First-principles data

With GGA-PBE, we obtain for the (100) surface of tetragonal SrTiO3 [I4/mcm] (5.6 Å film) a surface formation energy of 0.8 J/m^2.
With LDA, we obtain for the ScAlN₂(112̄0) surface [P3m1, no. 156] (5.0 Å slab) (remark: doubtful: it includes the strain energy of another functional's geometry) a surface formation energy of 1.9 J/m^2.
Calculations on the Al₂PSb(112̄0) surface [R3m, no. 160] (6.2 Å slab) with SCAN (remark: doubtful: it includes the strain energy of another functional's geometry) yield a surface formation energy of 0.8 J/m^2.
With GGA-PBE, we obtain for the calcium pernitride(100) surface [I4/mmm, no. 139] (10.6 Å slab) (remark: doubtful: it includes the strain energy of another functional's geometry) a surface formation energy of 0.5 J/m^2.
Calculations on the RhPtO₄(010) surface [Cmmm, no. 65] (6.4 Å slab) with GGA-PBEsol yield a surface formation energy of 1.1 J/m^2.
Calculations on the Au₃CuSn₄(100) surface [C2/m, no. 12] (16.1 Å slab) with GGA-PBE (remark: doubtful: it includes the strain energy of another functional's geometry) yield a surface formation energy of 0.7 J/m^2.
Calculations on the disilicon dinitride oxide(110) surface [Cmc2₁, no. 36] (9.4 Å slab) with GGA-PBEsol yield a surface formation energy of 1.9 J/m^2.
Calculations on the Mg₂SSe(112̄0) surface [R3̄m, no. 166] (7.5 Å slab) with RPBE yield a surface formation energy of 0.7 J/m^2.
With GGA-PBE, we obtain for the (11-20) surface of CdGePAs [R3m] (4.1 Å film) (remark: doubtful: it includes the strain energy of another functional's geometry) a surface formation energy of 0.2 J/m^2.
With PET-MAD-S 1.6 (machine-learned potential), we obtain for the (110) surface of zinc-blende GaAs [F-43m] (22.4 Å film) a surface formation energy of 0.7 J/m^2. Experimentally, it has a surface energy of 0.73 J/m² (single crystal, (110) face, indentation bend fracture).
With MEAM (force field), we obtain for the MnFe(110) surface [P4/mmm, no. 123] (6.9 Å slab) a surface formation energy of 1.9 J/m^2.
With PBE+D3(BJ), we obtain for the (0001) surface of α-quartz GeO2 [P3221] (7.6 Å film) (remark: doubtful: it includes the strain energy of another functional's geometry) a surface formation energy of 1.0 J/m^2.
Calculations on the aluminium arsenide(110) surface (6.0 Å slab) with r2SCAN+D3(BJ) yield a surface formation energy of 1.0 J/m^2.
With GGA-PBE, we obtain for the HfPtSi₂(100) surface [Pmn2₁, no. 31] (4.1 Å slab) a surface formation energy of 1.2 J/m^2.
Calculations on the hexagonal InGaO₃(101̄0) surface [P6₃/mmc, no. 194] (5.7 Å slab) with SevenNet-0 (machine-learned potential) yield a surface formation energy of 0.7 J/m^2.
Calculations on the B27 iron monoboride(001) surface (6.0 Å slab) with GGA-PBE yield a surface formation energy of 2.7 J/m^2.